Computed values

1. CaSnO3 (R-3), Gd substituting for Ca, 25% Gd: BEEF-vdW (remark: doubtful) total magnetic moment per cell 6.816 μB, largest on-site spin moment 6.673 μB
2. trigonal La3IrIn3Sn2 (P31m), neutral vacant indium site, calculated in a cell of 27 atoms: PBEsol density of states within about 0.4 eV of the Fermi energy 0.468 states/eV per atom
3. tetragonal CaLa4Zn5 (P4/mmm): MACE-MPA-0 (machine-learned potential) cell volume per atom 26.4 Å3/atom
4. monoclinic Sr3Mg2In9 (C2/m), neutral interstitial boron atom, calculated in a cell of 28 atoms: r2SCAN density of states within about 0.4 eV of the Fermi energy 0.328 states/eV per atom
5. SrSiF (C2/m): GW (G0W0@r2SCAN) calculated band-gap energy 1.12 eV
6. hexagonal Ir5Co (P-62m): MACE-MPA-0 (machine-learned potential) (remark: not the ground state) Hill-averaged shear modulus GH 157.3 GPa, Young's modulus (Voigt–Reuss–Hill average) 409.5 GPa, elastic constant C11 630.6 GPa, elastic constant C12 251.3 GPa, elastic constant C13 216.5 GPa, elastic constant C33 496.9 GPa
7. Mg2CdHgSe4 (Cm): HISS+SOC calculated Eg (direct) 2.119 eV
8. cubic K2NaIrH6 (Fm-3m), titanium replacing iridium, sublattice concentration 1/4: r2SCAN+SOC total magnetic moment per cell 1 μB, largest on-site spin moment 0.821 μB, largest orbital moment magnitude on any atom 0.276 μB
9. SrB2C2, slab model of the (100) surface, ~8 Å thick ({110} of the parent tetragonal lattice): HISS calculated Eg (direct) 2.362 eV
10. monoclinic MnCoO4 (C2/m), 2D sheet, 1-layer: HISS (remark: doubtful: this k-mesh is coarse for a metal) electron affinity (EA) 6.73 eV
11. monoclinic Sc9Ni3PtAu5 (Cm), dopants far apart: HSE06 (remark: doubtful: it includes the strain energy of another functional's geometry) E(pair) − E(isolated defects) -0.132 eV
12. orthorhombic Cd2HgS2Se (Imm2), chlorine replacing selenium, sublattice concentration 1/5: PBEsol substitutional energy -0.07 eV
13. Cd3ZnO4 (Cmmm), neutral Cd vacancy (site 2 of 2), 32-atom cell, from the pure elements: LDA (remark: doubtful: it includes the strain energy of another functional's geometry) defect formation energy 4.49 eV
14. CaIr2Sn2 (P4/nmm), neutral Ir-on-Sn antisite (4-fold site), 30-atom cell, from the pure elements: r2SCAN defect formation energy 1.29 eV
15. CaPd2InGa (P4/nmm): r2SCAN ΔEf -0.74 eV/atom
16. monoclinic Sr4ZnCdO6 (C2/m): mBEEF cell volume per atom 16.0 Å3/atom
17. tetragonal SrIr2In2(100) slab (P4/nmm), thickness t = 4.5 Å: HSE06 density of states within about 0.2 eV of the Fermi energy 0.308 states/eV per atom
18. monoclinic Pb3Zn2S2Te3(010) slab (Cm), thickness t = 6.1 Å: HISS+SOC ionization potential 5.39 eV
19. trigonal TiMoSi (P31m): LDA density of states within about 0.4 eV of the Fermi energy 0.840 states/eV per atom
20. L12 PtCu3, antimony replacing copper, sublattice concentration 1/24: PBEsol density of states within about 0.4 eV of the Fermi energy 0.336 states/eV per atom
21. monoclinic Ge7SSe2Te4 (Cm), neutral germanium-on-selenium antisite (3-fold site), calculated in a cell of 42 atoms: HSE06 (remark: doubtful) calculated occupied-unoccupied gap 0.273 eV
22. orthorhombic Ag2SiS3 (Cmc21): LDA (remark: doubtful: it includes the strain energy of another functional's geometry) ΔEf -0.40 eV/atom
23. Zr2Cu2Ga3 (P21/m), neutral Cu-on-Ga antisite (3-fold site), 28-atom cell: r2SCAN average outward displacement of the defect's nearest neighbors -0.040 angstrom, largest displacement of a host atom 0.071 angstrom
24. GaNbO4 (C2/m), S substituting for O (site 1 of 4), 1 in 24: MGGAC calculated largest gap near EF 3.175 eV, calculated occupied-unoccupied gap 3.175 eV